{"compound": "tetragonal AgInGeSe4", "space_group": "I-4, No. 82", "method": "r2SCAN meta-GGA", "net moment [μB per atom]": 0.0}
{"compound": "orthorhombic Mg2CdZn2Se5", "space_group": "Imm2, No. 44", "method": "strained cells' stresses (r²SCAN+rVV10)", "longitudinal modulus, as AMSET was given it [GPa]": 85}
{"compound": "monoclinic CdZn2S3", "space_group": "Cc, No. 9", "method": "HSE06 hybrid DFT", "calculated least direct gap [eV]": 2.78, "calculated band gap with spin-orbit coupling [eV]": 2.75, "density [g/cm³]": 4.34, "energy above competing phases [meV/atom]": 10}
{"compound": "triclinic Ag4Cd3Sn2Se9", "space_group": "P1, No. 1", "system": "non-spin-polarized", "method": "r²SCAN+rVV10", "volume [Å³ per atom]": 28}
{"compound": "Ga3AlN4", "space_group": "Pm", "method": "Boltzmann equation in r²SCAN", "share of the lattice thermal conductivity that is tunnelling between modes at 300 K by the Boltzmann equation in r2SCAN [%]": 0.00, "ratio of the best direction's lattice thermal conductivity to the worst's at 300 K by the Boltzmann equation in r2SCAN": 1.30, "lattice thermal conductivity in its worst direction at 300 K by the Boltzmann equation in r2SCAN [W/(m K)]": 126.53, "mean width of the phonons, as a share of their frequency, at 300 K by the Boltzmann equation in r2SCAN [%]": 0.30, "mean lattice thermal conductivity at 300 K by the Boltzmann equation in r2SCAN [W/(m K)]": 141.30}
{"compound": "cubic CdTe", "method": "an optimally tuned hybrid (PBE-based)", "tuned share of exact exchange at short range [%]": 31.8, "spread of the Wannier function that it's tuned on [Å²]": 3.55}
{"compound": "CoGa2O4", "space_group": "Fd-3m", "system": "temperature: 300", "method": "DFT (PBEsol)", "remark": "without scattering by spins", "lattice thermal conductivity in its best direction at 300 K by the Boltzmann equation in PBEsol [W/(m K)]": 20.90, "mean lattice thermal conductivity with one isotope of each element at 300 K by the Boltzmann equation in PBEsol [W/(m K)]": 21.01, "lattice thermal conductivity along a at 300 K by the Boltzmann equation in PBEsol [W/(m K)]": 20.90, "lattice thermal conductivity along b at 300 K by the Boltzmann equation in PBEsol [W/(m K)]": 20.90, "lattice thermal conductivity along c at 300 K by the Boltzmann equation in PBEsol [W/(m K)]": 20.90, "lab value": "thermal conductivity 13.4 W/(m K) (spinel, single crystal, 298 K)"}
{"compound": "tetragonal Ta3B2", "space_group": "P4/mbm, No. 127", "method": "r2SCAN meta-GGA", "energy of formation [eV per atom]": -0.7}
{"compound": "RhSbAs", "space_group": "P21/c", "system": "(010) surface", "method": "r2SCAN meta-GGA", "surface energy [J/m²]": 1.1}
{"compound": "rhombohedral Tb2RhAl3", "space_group": "R-3m, No. 166", "method": "r2SCAN meta-GGA", "resistivity at 300 K [μΩ cm]": 30}
{"compound": "orthorhombic Sc4BiS2", "space_group": "Cmcm, No. 63", "method": "the bands' velocities (r²SCAN, with PBEsol's spin-orbit correction)", "plasma energy in r2SCAN, with any correction for spin-orbit coupling [eV]": 2.07}
{"compound": "orthorhombic Lu3InS6", "space_group": "Cmc2_1, No. 36", "system": "(110) surface", "method": "r²SCAN+rVV10", "ionization potential [eV]": 6.1}